Calculated properties

formula; space group; theory; result
CsGaH; C2/m; r²SCAN+rVV10; V/N 27.1 Å3/atom
Cs2ZrI6O18; R-3; r²SCAN; 15 component of the elastic stiffness tensor in Voigt notation 5.6 GPa
AuAgY2; P4/mmm; r²SCAN; "average Bader volume of Y 16.4 Å^3; average Bader volume of Ag 29.7 Å^3; average Bader volume of Au 31.2 Å^3"
Ga4PdIrY2; Amm2; r²SCAN; "unscreened free-electron (Drude) plasma energy 4.28 eV; minimum principal-axis bare plasma energy ħω_p,min 3.59 eV; lowest plasmon energy 14.26 eV; plasmonic figure of merit −ε′/ε″ at 633 nm 0.02; solar-weighted absorptance of an optically thick sample 45 %; VLT (10 nm film) 29 %"
PtPdBa4; C2/c; r²SCAN+rVV10; "magnetic polarization J 0.020 T; spin polarization at the Fermi level -2 %"
Li4LaCu3F12; Im-3; r²SCAN+U; "site-projected magnetic moment of Cu 0.55 Bohr magnetons; site-projected magnetic moment of F 0.03 Bohr magnetons"
NpIn2CdCl8; P2/m; r²SCAN+rVV10; Np-projected spin moment magnitude from a calculation with spin-orbit coupling 2.75 Bohr magnetons
CoF3; I4/mcm; r²SCAN+U; mean Co spin moment together with the spin it induces in its surroundings 4 Bohr magnetons
alpha-NbO2; I4_1/a; r²SCAN; average Bader volume of O 12.5 Å^3
Ca4Ta2O9; P63/m; r²SCAN; "mh (∥ ab) 3.8 m_e; effective mass of holes in the c direction 18 m_e"
Al3Zr5Sc; P6_3/mcm; r²SCAN; incompressibility 101 GPa
GaPt9Zr2; P4/mmm; r²SCAN; "optical reflectivity R at 450 nm 59 %; optical reflectivity R at 550 nm 58 %; optical reflectivity R at 633 nm 59 %; optical reflectivity R at 650 nm 60 %"
AlPd4Sc3; I4/mmm; r²SCAN; "small-sphere absorption in water over the 400–700 nm range 30 μm²/μm³; small-sphere absorption in water over the 700–1350 nm range 4.7 μm²/μm³"
Pd3Ge; Pm-3m; r²SCAN; "unscreened plasma frequency 1.64 eV; rms Fermi velocity ⟨v_F²⟩^(1/2) 2.31 ×10⁵ m/s; ρλ 49.5 ×10⁻¹⁶ Ω m²"
ZnCaPF; P4/nmm; r²SCAN; "n(Zn 3d) per atom summed over filled states 10; zinc 3d band centre (filled states only, valence band top at zero) -7.35 eV; n(P 3p) per atom summed over filled states 4.8; phosphorus 3p band centre (filled states only, valence band top at zero) -2.57 eV; n(F 2p) per atom summed over filled states 5.8; fluorine 2p band centre (filled states only, valence band top at zero) -6.37 eV"
PdAg2P2O7; C2/c; r²SCAN; "electron DOS effective mass 4.1 m_e; effective density of states in the conduction band at room temperature 2.1e+20 per cm³; spacing of the two lowest CBs 0.48 eV; hole effective mass 2.6 m_e; hole density-of-states effective mass 2.6 m_e; effective density of states in the valence band at room temperature 1e+20 per cm³"
C12H8Eu2N4O14; C2/c; r²SCAN+rVV10; average electron effective mass 31.00 m_e
Zn2Cu4Mg; I4/mmm; r²SCAN; "width of the hyperbolic frequency range 0.00 eV; mean interband ε″ (800–2500 nm) 45"
In2RhLa5; Pbam; r²SCAN; "absorptive part of the interband relative permittivity at 0.5 eV 72; absorptive part of the interband relative permittivity at 0.75 eV 50; absorptive part of the interband relative permittivity at 1 eV 33; absorptive part of the interband relative permittivity at 1.25 eV 28; absorptive part of the interband relative permittivity at 1.5 eV 21; absorptive part of the interband relative permittivity at 2 eV 18"
NpFeI6; P-31m; r²SCAN+U+rVV10; "opposite-spin valence band edge below the VBM 0.07 eV; E_CBM(opposite spin) − E_CBM 0.82 eV"
WMoTeSeS2; P3m1; r²SCAN+rVV10; "n(W 5d) per atom summed over filled states 4.9; mean energy of the filled tungsten 5d states measured from the Fermi level -4.03 eV; n(Mo 4d) per atom summed over filled states 5.3; mean energy of the filled molybdenum 4d states measured from the Fermi level -3.38 eV; n(Te 5s) per atom summed over filled states 1.8; mean energy of the filled tellurium 5s states measured from the Fermi level -11.65 eV"
C16H14CdN4O2Se2; P2_1/c; r²SCAN+rVV10 shifted to the HSE06 gap; "index of refraction at 589 nm for light polarized 31° from the c-axis 1.65; real part of the refractive index for E ∥ b at 589 nm 1.81; real part of the refractive index at 589 nm with the electric field 34° off the a axis 2.10"
Ba2YB2O6Cl; P2_1/m; r²SCAN; "hole eff. mass (b direction) 2.1 m_e; hole mass mh at 21 degrees from [10−1] 2.9 m_e; hole mass mh at 10 degrees from [101] 14 m_e"
Ti4N; Cmmm; r²SCAN; N(EF) 0.51 per eV per atom